{"compound": "m-hafnium(IV) oxide", "system": "complex formed by a nitrogen-for-oxygen substitution and a zirconium-for-hafnium substitution, charge +2, spin 1/2, on the O site with 3 Hf at a mean 2.08 Å, about C1 symmetry, nucleus: Hf with 7 O at 2.06 to 2.28 Å, 3.09 Å from the atom with the most spin", "method": "HSE06", "remark": "the isotropic part lacks core polarization", "principal ¹⁷⁷Hf hyperfine value (smallest in size) [MHz]": 15.4, "principal ¹⁷⁷Hf hyperfine value (middle in size) [MHz]": 15.5, "principal ¹⁷⁷Hf hyperfine value (largest in size) [MHz]": 20.2}
{"compound": "ordered Hf0.5Zr0.5O2", "space_group": "No. 7", "system": "complex formed by a lanthanum-for-hafnium substitution and a magnesium-for-hafnium substitution, polar orthorhombic phase, Hf and Zr in alternate (001) planes, charge 0, spin 1/2, about C1 symmetry, nucleus: Hf with 8 O at 2.04 to 2.58 Å, 2.58 Å from the atom with the most spin", "method": "HSE06", "remark": "a lower, rearranged state exists; the isotropic part lacks core polarization", "principal ¹⁷⁷Hf hyperfine value (smallest in size) [MHz]": -10.2, "principal ¹⁷⁷Hf hyperfine value (middle in size) [MHz]": -11.0, "principal ¹⁷⁷Hf hyperfine value (largest in size) [MHz]": -12.1}